DFT results

rev-vdW-DF2 gives ordered Sn0.5Ge0.5S0.25Se0.75 (Pm) (-1% biaxial strain in the (001) plane) an energy difference ΔE with respect to the unstrained lattice of 1.497 meV atom⁻¹ and a ⟨σ∥⟩ (tension positive) of -0.898 GPa.
DFT (PBE) gives cubic boron arsenide (-0.8% biaxial strain in the (001) plane) an energy difference ΔE with respect to the unstrained lattice of 1.758 meV atom⁻¹ and a ⟨σ∥⟩ (tension positive) of -2.472 GPa.
DFT (PBE) gives Cr2Fe2C (P4/mmm) (+2% uniaxial strain along [001], other dimensions held) (remark: doubtful) an energy difference ΔE with respect to the unstrained lattice of 6.704 meV atom⁻¹ and a σ_uniaxial (tensile > 0) of 10.83 GPa.
DFT-LDA gives a sheet of MoTe2 (+1.2% biaxial strain in its plane) an energy difference ΔE with respect to the unstrained lattice of 3.354 meV atom⁻¹ and an average in-plane stress (tensile positive) of 1.324 N/m.
DFT (PBE) predicts that rhombohedral potassium hexafluoroarsenate (R-3) (+1.5% uniaxial strain along [11-20]) has an energy difference ΔE with respect to the unstrained lattice of -0.035 meV atom⁻¹ and a σ_uniaxial (tensile > 0) of 0.210 GPa.
PET-OMat-S (machine-learned potential) predicts that SnWO5 (Pm) (+0.75% biaxial strain in the (010) plane) has an energy difference ΔE with respect to the unstrained lattice of 1.640 meV atom⁻¹ and a ⟨σ∥⟩ (tension positive) of 2.444 GPa.
DFT (PBE) gives cuprite copper(I) oxide (+2.4% biaxial strain in the (110) plane) an energy difference ΔE with respect to the unstrained lattice of 2.276 meV atom⁻¹ and a ⟨σ∥⟩ (tension positive) of 1.229 GPa.
rigid-ion Morse (force field) predicts that zinc metastannate (ZnSnO3) (C2/m) (+3.6% uniaxial strain along [010], other dimensions held) has an energy difference ΔE with respect to the unstrained lattice of 13.69 meV atom⁻¹ and a σ_uniaxial (tensile > 0) of 9.691 GPa.
EAM (force field) predicts that ordered W0.5Mo0.5Co3 (P-6m2) (+1.6% biaxial strain in the (11-20) plane, other dimensions held) has an energy difference ΔE with respect to the unstrained lattice of -2.601 meV atom⁻¹ and a ⟨σ∥⟩ (tension positive) of 4.494 GPa.
PET-OMAD-S+D3(BJ) (machine-learned potential) gives Ruddlesden-Popper Ba2ZrO4 (I4/mmm) (-3% uniaxial strain along [110]) an energy difference ΔE with respect to the unstrained lattice of 7.798 meV atom⁻¹ and a σ_uniaxial (tensile > 0) of -5.199 GPa.
CHGNet 0.3.0+D3(BJ) (machine-learned potential) predicts that cubic double perovskite Sr2ZnMoO6 (-1% uniaxial strain along [001]) has an energy difference ΔE with respect to the unstrained lattice of 0.481 meV atom⁻¹ and a σ_uniaxial (tensile > 0) of -1.263 GPa.
DFT (PBEsol) gives In2Al2N3As (Cm) (+2.4% uniaxial strain along [010]) an energy difference ΔE with respect to the unstrained lattice of 3.628 meV atom⁻¹ and a σ_uniaxial (tensile > 0) of 3.338 GPa.